orthorhombic Mn$_{2}$Mg$_{2}$TeSe$_{3}$ (space group Fmm2) was studied in CAM-B3LYP (remark: not the ground state; doubtful: it includes the strain energy of another functional's geometry), where its mixing enthalpy with respect to P$\bar{4}$m2 MgMnTe$_{2}$ and P$\bar{4}$m2 MgMnSe$_{2}$ equals 12.33 meV per atom.